DFT results

When the (110) surface of CoPt2Ni (space group P4/mmm) (3.8 Å film) is calculated with r2SCAN, the net moment is 1.01 μB per atom. We ran r2SCAN on a neutral In vacancy (site 2 of 3) in In5Al (space group Cmmm) (36-atom cell) (remark: doubtful: the cells may differ in a second way, such as a distortion that only some of them made, so their differences needn't come from the stated change) and found that its mean outward shift of the defect site's first shell of neighbours is -0.223 Å and its largest shift of a host atom is 0.966 Å.